Simulation summary

DFT (r2SCAN) run on C substituting for Si near the SiO2/4H-SiC interfaces on the (0001) and (000-1) faces, model 3, SiO2/4H-SiC interface #1 (Si-face, (0001)), 4.1 Å on the amorphous SiO2 side, bonded to 4 O (remark: one site in one model; one charge is only metastable; includes a wider rearrangement of the stack; the same calculation in HSE06 missed its lab check) finished: (+1/0) charge transition level above the VBM of 4H-SiC = -1.54 eV